Computed values

tetragonal KAgTe in #129 | HSE06 | computed widest gap near the Fermi level 1.662 eV | computed gap between filled and empty levels 1.662 eV
monoclinic LaTaO4 (lanthanum tantalate) in #13, (010) surface, 17.0 Å film | r2SCAN | electron affinity 2.63 eV
PtCuO2 in Pmna, (110) surface, 8.2 Å film | PBEsol | work function 5.13 eV
tetragonal ordered Hf0.25Zr0.75O2 in #121 | SevenNet-0 (machine-learned potential) | energy of mixing from HfO2 and ZrO2 in the P42/nmc structure -0.429 meV/atom
Mg2Zn in P-62m, (10-10) surface, 9.3 Å film | WC (remark: doubtful: it includes the strain energy of another functional's geometry) | surface energy 0.92 J/m2
Mg2Si, (110) film, about 11 Å thick, with Pb for the outermost Mg | PBE | work function 3.40 eV
(100)-oriented orthorhombic PbCd2S3 surface in #44, 8.4 Å film | PBEsol | ionization potential 5.11 eV
monoclinic ordered Sn0.5Ge0.5S0.75Te0.25 in #6, 2D sheet, 1 layer | rev-vdW-DF2 | mean distance to the nearest neighbour 2.563 Å | height between the outermost atoms 8.024 Å | lattice constant a 3.943 Å | lattice constant b 4.695 Å
ZrNbN2 in P-6m2 | r2SCAN | volume 11.3 Å³/atom
trigonal LiInTe2 (lithium indium telluride) in #156 | PBEsol | computed gap between filled and empty levels 0.000 eV
orthorhombic ordered Rb0.5K0.5AlF4 in #65 | PBEsol (remark: doubtful) | hole mass (harmonic mean over directions) 3.330 m_e
Li3N in P6/mmm, (10-10) surface, 15.6 Å film | r2SCAN | electron affinity 1.61 eV